Computed values

Ni₄Sn₃Si [Pm], +3% biaxial strain in (010), no Poisson relaxation by WC → N(E) within ~0.2 eV of EF 0.357 states/eV per atom
SiGe [P63/mmc] by GFN1-xTB (tight binding) → N(E) within ~0.2 eV of EF 0.496 states/eV per atom, average band velocity magnitude at EF 6.302 10⁵ m/s, relative energy vs. the P3m1 polymorph 368.8 meV per atom